1. Ti2Pd3Sb (C2/m): r2SCAN cell volume per atom 16.3 Å^3/atom
2. VMoNi2 (P4/mmm): r2SCAN resistivity × MFP, worst axis 9.62 ×10⁻¹⁶ Ω m²
3. RhPd2Al3 (P4/mmm): r2SCAN mean imaginary dielectric constant ε₂ due to interband transitions at wavelengths of 800 to 2500 nm 26
4. ScVSn (P4/nmm): r2SCAN scandium electric field gradient (V_zz) -1.15 ×10²¹ V/m², electric field gradient asymmetry η at the scandium nucleus 0.00, unsigned quadrupole coupling constant (QCC) of Sc 6.13 MHz, highest pure quadrupole resonance frequency of scandium 1.31 MHz, vanadium electric field gradient (V_zz) -1.03 ×10²¹ V/m², electric field gradient asymmetry η at the vanadium nucleus 0.00
5. SrCu2Al2 (I4/mmm): r2SCAN elastic stiffness C11 118 GPa, elastic stiffness C12 32.1 GPa, elastic stiffness C13 49.6 GPa, elastic stiffness C33 92.2 GPa, elastic stiffness C44 48.3 GPa, elastic stiffness C66 28.5 GPa
6. HfNiIr2 (P4/mmm): r2SCAN ħω_p (intraband, unscreened) 5.24 eV, smallest principal Drude plasma energy ħω_p 4.48 eV, lowest plasmon energy ħω_pl 14.84 eV, α_s (opaque sample) 41 %, T_vis of a 10 nm film 20 %, hyperbolic spectral bandwidth Δ(ħω) 0.00 eV
7. C12H10Cl2Cu2N2 (P2_1/c): r2SCAN+rVV10 bulk/shear modulus ratio 3.20, longitudinal speed of sound 3.49 km/s, transverse sound velocity 1.64 km/s, Debye-averaged speed of sound 1.84 km/s, T_Debye 252 K, minimal lattice thermal conductivity (k_min) 0.79 W/(m·K)
8. Pd4Cu3Bi (P4/mmm): r2SCAN mean imaginary dielectric constant ε₂ due to interband transitions at wavelengths of 800 to 2500 nm 43
9. K2SiP2 (Ibam): r2SCAN with spin–orbit coupling VB spin splitting 0.00 meV, valence-band spin-splitting coefficient α 0.00 eV Å, CB spin splitting 0.00 meV, spin-splitting parameter α of the conduction band 0.00 eV Å
10. Zr3NiPt2ZnAl2 (Amm2): r2SCAN shear modulus of elasticity 51.5 GPa, Young's modulus 139 GPa, Poisson ratio 0.35, crystallographic density D_x 9.14 g/cm^3, B 158 GPa, elastic anisotropy (universal index) 4.4
11. C11H11ClO3 (P21): HSE06 theoretical min. direct gap 3.15 eV, theoretical SOC-corrected band gap 3.09 eV
12. ZrPt5Ga (P4/mmm): r2SCAN ħω_p (intraband, unscreened) 4.38 eV, smallest principal Drude plasma energy ħω_p 3.31 eV, lowest plasmon energy ħω_pl 12.93 eV, α_s (opaque sample) 44 %, T_vis of a 10 nm film 10 %, hyperbolic spectral bandwidth Δ(ħω) 0.00 eV
13. Ra3SrS4 (Cmmm): HSE06 theoretical min. direct gap 3.19 eV, theoretical SOC-corrected band gap 2.95 eV, theoretical lowest direct energy gap with spin–orbit effects 2.95 eV
14. YCu3Ga2 (P63/mmc): r2SCAN gallium 4p occupation number per atom 2.7, occupied Ga 4p band center relative to the Fermi level -2.91 eV
15. La4GaAl (C2/m): r2SCAN theoretical VBM–CBM gap 0.00 eV
16. LaVSi3 (P6_3/mmc): r2SCAN interband ε_2 at 0.5 eV 16, interband ε_2 at 0.75 eV 13, interband ε_2 at 1 eV 25, interband ε_2 at 1.25 eV 26, interband ε_2 at 1.5 eV 22, interband ε_2 at 2 eV 25